{"formula": "PbHgS2", "sg": "C2/m", "xc": "DFT-HSE06", "remark": "doubtful", "theoretical minimum direct energy gap [eV]": 1.176}
{"formula": "ordered Mg0.5Zn0.5MoN2", "sg": "P-3m1, trigonal", "case": "-3.6% uniaxial strain along [0001]", "xc": "DFT-r2SCAN", "theoretical minimum direct energy gap [eV]": 2.005}
{"formula": "LiO2Br", "sg": "P42/ncm", "case": "on the lattice of LiO2Cl", "xc": "HSE06+D3(BJ)", "theoretical minimum direct energy gap [eV]": 2.752}
{"formula": "Na4AgCl5", "sg": "Immm, orthorhombic", "xc": "DFT-HSE06", "theoretical minimum direct energy gap [eV]": 4.633, "arithmetic mean of the Voigt and Reuss shear moduli [GPa]": 13.53, "Hill Young's modulus E_H [GPa]": 34.91, "ν (Hill average)": 0.290, "polycrystalline longitudinal elastic wave velocity v_l [km/s]": 4.049, "polycrystalline transverse sound velocity [km/s]": 2.203}
{"formula": "LaYbSe2S", "sg": "Cmc21", "xc": "DFT-HSE06", "remark": "4f levels left out", "theoretical minimum direct energy gap [eV]": 1.801}
{"formula": "LiTiIrSi", "sg": "F-43m", "xc": "r2SCANh", "theoretical minimum direct energy gap [eV]": 2.527}
{"formula": "SnLa2SrO6", "sg": "R3, rhombohedral", "case": "+1% biaxial strain in the (0001) plane", "xc": "DD-PBE0", "theoretical minimum direct energy gap [eV]": 5.851}
{"formula": "Mo2AgLuO8", "sg": "P-3m1, trigonal", "case": "at 10 GPa", "xc": "N12-SX", "theoretical minimum direct energy gap [eV]": 4.271, "observed": "Mo2AgLuO8 (scheelite-type, I41/a) at ambient pressure: band gap 3.08 eV"}
{"formula": "NaGaCr2O8", "sg": "C2/m", "case": "+3.6% biaxial strain in the (100) plane, other dimensions held", "xc": "DFT-HSE06", "theoretical minimum direct energy gap [eV]": 3.731, "elastic strain energy [meV atom⁻¹]": 11.74, "mean biaxial stress (tension positive) [GPa]": 3.695}
{"formula": "SeOH2", "sg": "Pca21, orthorhombic", "case": "at 4.5 GPa", "xc": "RS-DDH", "theoretical minimum direct energy gap [eV]": 3.392}
{"formula": "BiSnSe3", "sg": "R-3, rhombohedral", "case": "+1.6% biaxial strain in the (0001) plane, other dimensions held", "xc": "optB88-vdW", "remark": "doubtful: the gap is so narrow that the bands may be crossed or inverted", "theoretical minimum direct energy gap [eV]": 0.084}
{"formula": "Zn6S3Se2Te", "sg": "R3m", "xc": "DFT-HSE06", "theoretical minimum direct energy gap [eV]": 1.269}